Calculations on cubic Ir7Hg intermetallic in No. 225 (-1.5% biaxial (111) strain at constant perpendicular cell length) with r²SCAN yield a nearest-neighbor distance averaged over all atoms of 2.723 Å, a shortest bond length from Hg to its first coordination sphere of 2.723 Å and a d_max from Hg to its first coordination shell of 2.751 Å. With r2SCAN50, we obtain for rhombohedral chromium fluoride (CrF6) in No. 148 a theoretical smallest direct gap of 6.198 eV. With r²SCAN, we obtain for hexagonal Cs4K2SbP in No. 187 a theoretical band gap E_g of 0.5 eV. With r²SCAN, we obtain for orthorhombic WIr5 intermetallic in No. 38 ((100)-plane biaxial strain: +1.2%) an a-axis length of 4.364 Å, a b-axis lattice constant of 2.791 Å, a unit cell dimension c of 14.52 Å, a ρ of 21.50 g/cm^3, a nearest-neighbor distance averaged over all atoms of 2.706 Å and a shortest bond length from W to its first coordination sphere of 2.708 Å. With r²SCAN, we obtain for tetragonal yttrium bismuth nitride (Y2BiN2) in No. 139 a theoretical band gap E_g of 0.0 eV. With MACE-MPA-0 (machine-learned potential), we obtain for rhombohedral Fe5Cu2Ni intermetallic in No. 166 an elastic constant C11 of 262.2 GPa, an elastic constant C12 of 118.4 GPa, an elastic constant C13 of 75.14 GPa, an elastic constant C33 of 307.2 GPa and an elastic constant C44 of 34.46 GPa. Calculations on rhombohedral Sn7S2Se2Te3 in No. 166 ((0001)-plane biaxial strain: -2.4%) with r²SCAN yield an a-axis length of 4.224 Å, a unit cell dimension c of 75.62 Å, a ρ of 6.122 g/cm^3, a nearest-neighbor distance averaged over all atoms of 2.998 Å, a shortest bond length from S to its first coordination sphere of 2.920 Å and a d_max from S to its first coordination shell of 2.922 Å. With PBEsol, we obtain for monoclinic HfTa4Fe intermetallic in No. 12 a net spin moment of 0.0 μB/atom. Calculations on tetragonal Ca2Ag2STeF2 in No. 99 with rev-vdW-DF2 yield a theoretical smallest direct gap of 0.876 eV. Calculations on orthorhombic Zr2CrMnCo2 intermetallic in No. 63 (+3% biaxial (100) strain at constant perpendicular cell length) with PBEsol+DMFT yield a largest paramagnetic-state d-shell local moment at long times of 1.433 μB, a maximum short-time (τ = 0) d-shell moment of 2.455 μB and a quasiparticle mass enhancement of 1.927. Calculations on ScTiCu in P4/nmm with r²SCAN yield a ΔH_f of -0.1 eV/atom. With r²SCAN, we obtain for rhombohedral Mg2Zn3SSe4 in No. 160 (+3% biaxial (10-10) strain at constant perpendicular cell length) a hole eff. mass (directional harmonic avg.) of 0.427 m_0, a strain energy of 17.09 meV/atom and a mean in-plane stress σ_∥ (positive = tensile) of 3.745 GPa. Calculations on rhombohedral Pt3Cu2 intermetallic in No. 166 with r²SCAN yield a volume per atom of 14 Å3/atom. With SevenNet-0 (machine-learned potential), we obtain for tetragonal Zr4Ni intermetallic in No. 139 a volume per atom of 21 Å3/atom. With r²SCAN, we obtain for hexagonal neptunium chloride (NpCl3) in No. 176 a net spin moment of 1.0 μB/atom. With HSE06, we obtain for hexagonal titanium molybdenum tantalum telluride (TiMo2TaTe8) in No. 187 a D(E) averaged from about 0.4 eV below to about 0.4 eV above E_F of 0.213 states/eV per atom.